Calculated properties

We ran r2SCAN on La3Sn2Tl4 (C2/m) and found that its ρ is 8.836 g/cm³, its avg. NN distance rNN is 3.068 Å, its length of lattice vector a is 12.46 Å, its b-axis length is 4.789 Å, its length of lattice vector c is 9.492 Å and its conventional-cell β is 102.4 deg.

We ran HSE06 on Cs2PbF2Br2Cl2 (Fmmm) and found that its ρ is 4.119 g/cm³, its avg. NN distance rNN is 2.675 Å, its length of lattice vector a is 10.19 Å, its b-axis length is 10.75 Å, its length of lattice vector c is 10.92 Å and its average Pb-site bond length (2 nearest neighbors) is 2.096 Å.

When TaTiW2Si4C8 (Cm) is calculated with r2SCAN, the ρ is 7.109 g/cm³, the avg. NN distance rNN is 1.937 Å, the length of lattice vector a is 22.50 Å, the b-axis length is 3.153 Å, the length of lattice vector c is 5.462 Å and the conventional-cell β is 104.0 deg.

We ran rev-vdW-DF2 on MnPdS3Se (Cm) and found that its ρ is 5.195 g/cm³, its avg. NN distance rNN is 2.351 Å, its length of lattice vector a is 11.72 Å, its b-axis length is 3.492 Å, its length of lattice vector c is 6.092 Å and its conventional-cell β is 120.4 deg.

We ran r2SCAN on Ag4Au5Bi (P3m1) and found that its ρ is 12.80 g/cm³, its avg. NN distance rNN is 2.762 Å, its length of lattice vector a is 4.529 Å, its length of lattice vector c is 11.87 Å and its average distance from the Ag site to its first coordination shell is 2.969 Å.

We ran r2SCAN on NaPbRhH6 (F-43m) and found that its ρ is 5.597 g/cm³, its avg. NN distance rNN is 1.873 Å, its length of lattice vector a is 7.383 Å and its average Rh-site bond length (6 nearest neighbors) is 1.661 Å.

When Hg6S2SeTe3 (C2/m) is calculated with r2SCAN, the ρ is 9.510 g/cm³, the avg. NN distance rNN is 2.864 Å, the length of lattice vector a is 7.108 Å, the b-axis length is 12.33 Å, the length of lattice vector c is 7.279 Å and the conventional-cell β is 108.8 deg.

When Bi2InSn2Tl (P1) is calculated with PBEsol, the ρ is 9.502 g/cm³, the avg. NN distance rNN is 3.310 Å, the length of lattice vector a is 8.975 Å, the b-axis length is 8.977 Å and the length of lattice vector c is 10.34 Å.

When C2PbSi (R3m) is calculated with r2SCAN+rVV10, the ρ is 7.281 g/cm³, the avg. NN distance rNN is 1.973 Å, the length of lattice vector a is 2.988 Å, the length of lattice vector c is 45.88 Å and the average distance from the Pb site to its first coordination shell is 2.663 Å.

We ran r2SCAN on Pb3SeTe5Zn3 (P3m1) and found that its ρ is 6.050 g/cm³, its avg. NN distance rNN is 2.784 Å, its length of lattice vector a is 4.321 Å, its length of lattice vector c is 26.05 Å and its average Pb-site bond length (4 nearest neighbors) is 3.157 Å.

When CoF4Sr (Cmcm) is calculated with r2SCAN, the ρ is 4.410 g/cm³, the avg. NN distance rNN is 2.077 Å, the length of lattice vector a is 4.138 Å, the b-axis length is 14.86 Å, the length of lattice vector c is 5.450 Å and the average Co-site bond length (6 nearest neighbors) is 2.008 Å.

We ran r2SCAN on SrSc4Ga5 (P4/mmm) and found that its ρ is 5.008 g/cm³, its avg. NN distance rNN is 2.941 Å, its length of lattice vector a is 3.462 Å, its length of lattice vector c is 17.04 Å and its average Sr-site bond length (12 nearest neighbors) is 3.355 Å.